Simulation summary

With DFT (PBE), we obtain for Cs2TiPAs (Immm, No. 71) a density of states within about 0.2 eV of the Fermi energy of 0.457 states/eV per atom, a spin polarisation near the Fermi level of -6.52 % and a maximum spin magnetic moment on a single atom of 0.622 Bohr magnetons.

Calculations on AgBSi (P6_3/mmc, No. 194) with r2SCAN meta-GGA yield a density of states within about 0.2 eV of the Fermi energy of 0.141 states/eV per atom.

With optB88-vdW, we obtain for fluorite-type SnO2 (remark: doubtful) a density of states within about 0.2 eV of the Fermi energy of 0.015 states/eV per atom.

Calculations on Mn2IrCoGe2 (P-6m2, No. 187) with r2SCAN meta-GGA yield a density of states within about 0.2 eV of the Fermi energy of 0.347 states/eV per atom, a spin polarisation near the Fermi level of -1.31 % and a maximum spin magnetic moment on a single atom of 3.749 Bohr magnetons.